Compound, Case, Functional, Remark, Result
"AlN(0001), with NH2 on three in four of the top Al atoms and NH3 on the rest, carrying the product of N-H* + RuO4 → N-RuO3(OH)*", "reaction RuO3(OH)* + H2 → RuHO2(OH)2*, in-plane cell area 1.00 nm²", optB88-vdW//r²SCAN+rVV10, not checked against measurements; the polar slab has an unscreened field; the reference surface relaxed to a lower form; the surface rearranged as it relaxed, ΔE‡ relative to the separated reactants 2.04 eV; highest barrier measured from an on-path minimum 2.13 eV
"hydrogenated silicon-rich silicon nitride (SRN, a-SiN:H, H atomic fraction 13%) represented by Si52N56H16", "reaction Si-N + NH3 → Si-NH2 + H-N of one molecule with one Si-N bond, attack at the Si of one SiN4 unit, 1.75 Å bond taken as typical, leaving N shared by 3 Si at 118° and 127° to this bond", PBE0-D3(BJ) on r²SCAN+rVV10 geometries, "barely checked against measurements; the glass is a bond-switching model; probably about 0.2 eV too low, to judge by coupled cluster on molecules; the attacked bond doesn't fully break; a higher saddle may lie on the way", transition-state energy relative to the gas-phase molecule and pristine glass 2.49 eV; ΔE‡ relative to the molecule's lowest minimum beside the bond 3.11 eV
vitreous Al2SiO5, "reaction Si-O + NH3 → Si-NH2 + H-O of one molecule with one Si-O bond, attack on the Si of one SiO4 unit, at a 1.6 Å bond selected for a low-lying product, leaving O shared by 1 Si and 1 Al at an angle of 156°", rev-vdW-DF2 on r²SCAN+rVV10 geometries, "barely checked against measurements; a learned potential made the glass; other bonds change too; probably about 0.2 eV too low, to judge by coupled cluster on molecules; the search is unsure in glasses with a metal; the highest of 3 saddles; a higher saddle may lie on the way", transition-state energy relative to the gas-phase molecule and pristine glass 0.96 eV
clean (110) surface of tungsten, "reaction Hf(NO3)4 → HfN4O12* (with its ring open) at a full inhibitor layer of acetic acid (bound by AcOH → C2H3O2* + ½ H2; 7.4 per nm²), in-plane cell area 1.48 nm²", optB88-vdW//r²SCAN+rVV10, "not checked against measurements; a higher saddle may lie on the way; an unconfirmed saddle; its electronic state is in doubt; other bonds change too; the inhibitors move aside, over an unknown barrier", ΔE‡ relative to the separated reactants -0.73 eV
clean (111) surface of copper, "reaction HfCp(NMe2)3 → C11H22HfN3* + H* (by C-H scission; HfCp(NMe2)3 = (cyclopentadienyl)tris(dimethylamido)hafnium) at a full inhibitor layer of 1,2,4-triazole (bound by triazole → C2H2N3* + ½ H2; 5.4 per nm²), less one molecule per cell,, in-plane cell area 1.48 nm²", rev-vdW-DF2//r²SCAN+rVV10, "not checked against measurements; the inhibitors move aside, over an unknown barrier", "ΔE‡ relative to the separated reactants -0.35 eV; activation energy Ea referenced to the adsorbed state 0.78 eV; ΔE‡ shift of the TS level by the inhibitor (inhibited − uninhibited, best site on each) -0.01 eV; adsorbed-product state energy with respect to the isolated reactants -1.11 eV"
vitreous SiO2, "reaction Si-O + HCl → Si-Cl + H-O of one molecule with one Si-O bond, averaged over 3 representative bonds", r²SCAN on r²SCAN+rVV10 geometries, "barely checked against measurements; a learned potential made the glass; probably about 0.2 eV too low, to judge by coupled cluster on molecules; at some sites the attacked bond doesn't fully break", transition-state energy relative to the gas-phase molecule and pristine glass 1.84 eV; ΔE‡ relative to the molecule's lowest minimum beside the bond 1.84 eV
amorphous SiBCN containing 8 atomic percent hydrogen (modeled as Si28B24N54C8H10), "reaction B-C + NH3 → B-NH2 + H-C of one molecule with one B-C bond, one representative bond, d(B–C) = 1.57 Å, attacked B bound to 2 N + 1 C, leaving C to 2 B + 2 Si, angles to the bond at C = 108°, 113°, 114°", r²SCAN on r²SCAN+rVV10 geometries, "barely checked against measurements; the glass is a bond-switching model; this glass's gap and easiest reactions may be those of defects; probably about 0.2 eV too low, to judge by coupled cluster on molecules", transition-state energy relative to the gas-phase molecule and pristine glass 2.06 eV; ΔE‡ relative to the molecule's lowest minimum beside the bond 2.07 eV
β-Si3N4(0001) with 6.0 OH/nm² and 6.0 NH/nm², "reaction Ru(tmm)(CO)3 → Ru(tmm)(CO)2* + CO (Ru(tmm)(CO)3 = tricarbonyl(trimethylenemethane)ruthenium) at a full inhibitor layer of (dimethylamino)trimethylsilane (bound by SiMe3(NMe2) + H* → SiC3H9* + C2H7N; 2.0 per nm²), less one molecule per cell,, in-plane cell area 1.50 nm²", r²SCAN+rVV10, not checked against measurements; an unconfirmed saddle; the slab has a lower form, "ΔE‡ relative to the separated reactants 1.01 eV; activation energy Ea referenced to the adsorbed state 1.71 eV; ΔE‡ shift of the TS level by the inhibitor (inhibited − uninhibited, best site on each) -0.13 eV"
amorphous HfO2 with 6.7 OH/nm², "reaction O-H* + Hf(NEtMe)4 → O-Hf(NEtMe)3* + HNEtMe (Hf(NEtMe)4 = tetrakis(ethylmethylamido)hafnium) at a full inhibitor layer of aniline (bound by aniline + OH* → C6H6N* + H2O; 4.2 per nm²), less one molecule per cell,, in-plane cell area 1.19 nm²", HSE06-D3(BJ)//r²SCAN+rVV10, "not checked against measurements; a surface atom is drawn up, over an unknown barrier; an unconfirmed saddle; one patch of a glass that a learned potential made", "ΔE‡ relative to the separated reactants 0.29 eV; ΔE‡ shift of the TS level by the inhibitor (inhibited − uninhibited, best site on each) 2.48 eV"
amorphous Al2O3 with 7.2 OH/nm², "reaction O-H* + AlMe2(OiPr) → O-AlMe2* + iPrOH (AlMe2(OiPr) = isopropoxodimethylaluminium) at a full inhibitor layer of aniline (bound by aniline + OH* → C6H6N* + H2O; 4.5 per nm²), in-plane cell area 1.11 nm²", rev-vdW-DF2//r²SCAN+rVV10, not checked against measurements; a higher saddle may lie on the way; one patch of a glass that a learned potential made; the slab has a lower form, "ΔE‡ relative to the separated reactants 2.60 eV; activation energy Ea referenced to the adsorbed state 3.06 eV; ΔE‡ shift of the TS level by the inhibitor (inhibited − uninhibited, best site on each) 4.75 eV"
clean (0001) surface of ruthenium, "reaction Ru(EtCp)2 → C14H17Ru* + H* (by C-H scission; Ru(EtCp)2 = bis(ethylcyclopentadienyl)ruthenium) at a full inhibitor layer of benzenethiol (bound by PhSH → C6H5* + S* + ½ H2; 1.9 per nm²), less one molecule per cell,, in-plane cell area 1.57 nm²", r²SCAN+rVV10, "not checked against measurements; an unconfirmed saddle; the inhibitors move aside, over an unknown barrier", "ΔE‡ relative to the separated reactants -0.45 eV; activation energy Ea referenced to the adsorbed state 1.19 eV; ΔE‡ shift of the TS level by the inhibitor (inhibited − uninhibited, best site on each) 1.84 eV"
hydrogenated amorphous carbon (a-C:H) with 36% H (modelled as C96H54), "reaction C=C + H2O → C(OH)-CH of one molecule with one C=C bond, lowest found in a search over such bonds", PBE0-D3(BJ) on r²SCAN+rVV10 geometries, "barely checked against measurements; the glass is a bond-switching model; probably about 0.2 eV too low, to judge by coupled cluster on molecules", transition-state energy relative to the gas-phase molecule and pristine glass 1.69 eV